| Compound | Symmetry | Functional | Computed smallest direct gap [eV] |
|---|---|---|---|
| KZn4As3 | #123 | HSE06 | 0.809 |